{"compound": "SnS-type SnGeSe2 monolayer, GeSe side up and SnSe side down", "system": "structural relaxation initialized in a polar state", "method": "r2SCAN meta-GGA", "remark": "not checked against measurements", "Z_eff per metal atom over its polar displacement [e]": 4.4}